Compound; Symmetry; Functional; Remark; Result; experimental value
IrCu; P4/mmm; DFT-LDA; -; "electronic DOS in a window of about ±0.2 eV centered on the Fermi energy 1.458 states/eV per atom; ⟨vF⟩ 3.593 10⁵ m/s; G_Hill 79.82 GPa; modulus of elasticity (Hill average) 218.2 GPa; single-crystal elastic constant C11 419.4 GPa; single-crystal elastic constant C12 208.9 GPa"; -
ScIrSi3; I4mm, #107; PET-MAD-S 1.6 (machine-learned potential); without LO-TO splitting; maximum zone-center phonon frequency (no LO-TO splitting) 478 1/cm; -
K3Sb; P63/mmc; PET-OMAD-S (machine-learned potential); -; bulk modulus B0 12 GPa; -
WC-type VN; -; DFT (PBEsol); -; "density 6.468 g/cm^3; avg. NN distance rNN 2.041 angstrom; lattice parameter a 2.710 angstrom; cell length c 2.621 angstrom; average nearest-neighbor distance at the 6-coordinate V site 2.041 angstrom"; VN (cubic, Fm-3m): density 6.11 g/cm³